Simulation summary

Q: What does MACE-MPA-0 (machine-learned potential) give for tetragonal Sn₂Si₅C in I4̄?
A: The cell volume per atom is 20.5 Å³ per atom.

Task: estimate the HSE06 result for monoclinic ordered Sn₀.₅Si₂.₅N₄ in Pm (under +4.5% shear between [010] and [001]).
Answer: calculated Eg^dir 4.811 eV, optical transition energy (median) 11.11 eV, strain energy Es 6.548 meV per atom and τ 4.133 GPa

Task: estimate the HSE06 result for rhombohedral HgZnSTe in R3m.
Answer: calculated energy gap 0.58 eV

Q: What does HSEsol give for tetragonal Fe₃CoPd₂Ni₆ in P4mm (biaxially strained by +1.5% in the (110) plane, cell otherwise fixed)?
A: The total magnetic moment per atom is 1.46 μB/atom.

Task: estimate the HSE06+BSE result for cubic ScPb2TaO6 in Fm-3m.
Answer: refractive index n at 589 nm with electron-hole interaction 2.657
As measured, ScPb2TaO6 (perovskite) has a refractive index of 2.489 (single crystal, at 590 nm, prism critical angle).

Task: estimate the PBEsol result for trigonal BaYCu₂Ga₂ in P3̄m1.
Answer: cell volume per atom 22.0 Å³ per atom

Q: What does r²SCAN give for trigonal NiAgB₂Cl₈ in P3̄m1?
A: The total magnetic moment per atom is 0.08 μB/atom.

Task: estimate the SG4 result for MgHg4Se2Te3 in I-4m2.
Answer: C11 66.35 GPa, C12 26.38 GPa, C13 38.10 GPa, C33 51.70 GPa, Voigt-Reuss-Hill Poisson ratio ν_VRH 0.370 and longitudinal sound speed in the polycrystalline material 2.900 km/s

Task: estimate the PBEsol result for Sr4Ni5Pd3Sn2Ge6 in Fmm2 (on the lattice of Sr4Pd3Au5Sn2Ge6).
Answer: D(E) averaged from about 0.4 eV below to about 0.4 eV above EF 0.629 states/eV per atom

Task: estimate the PBEsol result for tetragonal MgAg₂SnSe₄ in I4̄2m ((110) in-plane biaxial strain of +0.75%).
Answer: cell volume per atom 26.9 Å³ per atom

Q: What does PBEsol+D3(BJ) give for tetragonal Cs₂SI₂Br₄ in I4/mmm?
A: The electron band mass is 0.37 mₑ.

Task: estimate the PET-OMat-S (machine-learned potential) result for orthorhombic W₂MoGe₂Si₄ in Fmm2.
Answer: lowest zone-center optical phonon frequency (negative if imaginary) 116.7 1/cm

Task: estimate the LDA result for hexagonal Xe in P6₃/mmc.
Answer: lowest zone-center optical phonon frequency (negative if imaginary) 24.11 1/cm

Q: What does rMS-RPBEl give for Ge6Si3C in R3m (remark: doubtful: it includes the strain energy of another functional's geometry)?
A: The ΔHf is 0.27 eV/atom.

Task: estimate the PBEsol result for delafossite SmCuO₂.
Answer: ΔHf -2.19 eV/atom

Q: What does PBEsol give for rhombohedral In₂PbMnCl₆ in R3̄?
A: The ΔHf is -0.97 eV/atom.